DFT results

Within B3LYP, Mg3ZnO4 (magnesium zinc oxide) (Pm-3m) is found to have a calculated largest energy gap near the Fermi level of 4.585 eV and a calculated occupied-unoccupied gap of 4.585 eV. S substituting for N (next to 1 Ge and 2 Si) in GeSiN2O (Cm) (12.5% S) was studied in PBEsol, where its lattice parameter along the a axis equals 5.784 Å, its cell length b equals 9.326 Å, its unit-cell parameter c equals 5.151 Å, its average distance from the dopant site to its 3 nearest neighbors equals 2.221 Å and its relative change in volume per atom equals 7.368 %. Within LDA, Ce2SiGe (100) (Pmn2_1) (3.9 Å thick film) is found to have a D(E) averaged from about 0.2 eV below to about 0.2 eV above EF of 4.010 states/eV per atom, a spin polarization near the Fermi level of 94.82 % and a largest atomic spin magnetic moment of 0.888 μB. Within r2SCAN, HfVTe4 (hafnium vanadium telluride) (P2/m) is found to have a D(E) averaged from about 0.2 eV below to about 0.2 eV above EF of 0.330 states/eV per atom, a spin polarization near the Fermi level of 43.22 % and a largest atomic spin magnetic moment of 1.754 μB. Within LDA, HfZr3TiN5 (hafnium zirconium titanium nitride) (R3m) is found to have a D(E) averaged from about 0.4 eV below to about 0.4 eV above EF of 0.331 states/eV per atom. the Pd-Ni compound PdNi3 (Pmmm) was studied in MEAM (force field), where its K0 equals 187 GPa. Within HSE06@PBE, a neutral missing O atom (v_O) in alpha-quartz silica (27-atom supercell) is found to have a calculated largest energy gap near the Fermi level of 6.850 eV and a calculated occupied-unoccupied gap of 6.850 eV. In the lab, undoped SiO2 (α-quartz, P3121) shows a band gap of 8.9 eV. Within WC, the (001) surface plane of W-Mo compound W2Mo (I4/mmm) (9.4 Å thick film) is found to have a calculated VBM–CBM gap of 0.0 eV. Within PBEsol, P substituting for S (P_S) (site 2 of 2) in BiNb2SbS4 (P-3m1) (1/16 substitution) (remark: doubtful) is found to have a D(E) averaged from about 0.4 eV below to about 0.4 eV above EF of 0.301 states/eV per atom. The (001) surface of wulfenite (PbMoO4) (I41/a) (9.2 Å film) was studied in r²SCAN+rVV10, where its calculated lowest direct band-gap energy E_dir equals 2.917 eV. A two-dimensional (2D) nanosheet of Hf2ZrS4Se2 (C2/m) (2-layer slab) was studied in PBE+D3(BJ), where its average nearest-neighbour interatomic distance equals 2.570 Å, its z_max − z_min of the atomic positions equals 9.155 Å and its mean spacing of neighbouring layers equals 5.912 Å. Within PBE, a (100) surface slab of Ag-Sn compound Ag3Sn (~7 Å thick, outermost Ag replaced by Pd) (remark: doubtful) is found to have a D(E) averaged from about 0.2 eV below to about 0.2 eV above EF of 0.383 states/eV per atom. Within PBEsol, a sheet of InGaSeTe is found to have a lattice parameter along the a axis of 4.009 Å, an average nearest-neighbour interatomic distance of 2.618 Å, a z_max − z_min of the atomic positions of 5.199 Å and an average nearest-neighbor distance around Se (CN = 3) of 2.547 Å. Y2Sc2AlPN4 (Imm2) was studied in PBEsol, where its formation energy equals -1.5 eV atom⁻¹. Sn substituting for Al (Sn_Al) in Ru-Cu-Al compound RuCuAl2 (P4/mmm) (1/16 substitution) was studied in r2SCAN, where its D(E) averaged from about 0.4 eV below to about 0.4 eV above EF equals 0.275 states/eV per atom. Within PBE, the (100) surface of WMoN2 (Imm2) (4.3 Å film) (remark: doubtful: it includes the strain energy of another functional's geometry) is found to have a surface energy γ of 2.0 J/m2. Within r2SCAN, Cl substituting for O (Cl_O) (site 1 of 7) in Ba2Ti6O13 (barium titanium oxide) (C2/m) (7.69% Cl-doped) (remark: doubtful) is found to have a D(E) averaged from about 0.4 eV below to about 0.4 eV above EF of 0.268 states/eV per atom. Ga2InPAs2 (100) (I-4m2) (6.1 Å thick film) was studied in PET-OMAD-S (machine-learned potential), where its surface energy γ equals 0.7 J/m2. Within PBE, a neutral missing Sb atom (v_Sb) in Li2NbSbO6 (R-3) (40-atom supercell) (remark: doubtful: the cells may differ in a second way, such as a distortion that only some of them made, so their differences needn't come from the stated change) is found to have a mean outward relaxation of the nearest neighbours around the defect of 0.253 Å and a maximum host-atom displacement Δr_max of 2.692 Å. A neutral missing Ga atom (v_Ga) in MAX-phase Ti2GaC (32-atom supercell, referenced to the pure elements) was studied in vdW-DF-cx (remark: doubtful: it includes the strain energy of another functional's geometry), where its formation energy equals 3.0 eV. A neutral Te antisite on the Sb site (Te_Sb) in YGe2SbTe5 (P3m1) (36-atom supercell) was studied in rev-vdW-DF2, where its mean outward relaxation of the nearest neighbours around the defect equals 0.098 Å and its maximum host-atom displacement Δr_max equals 0.222 Å. Within PBEsol, monoclinic strontium zinc tungstate (010) (8.5 Å thick film) (remark: doubtful: it includes the strain energy of another functional's geometry) is found to have a surface energy γ of 1.4 J/m2. W2Ni3Si Laves phase (10-10) (8.2 Å thick film) was studied in r2SCAN, where its D(E) averaged from about 0.2 eV below to about 0.2 eV above EF equals 1.075 states/eV per atom. Within PBEsol, Li2CuVS4 (lithium copper vanadium sulfide) (P-42m) is found to have a formation energy of -0.9 eV atom⁻¹.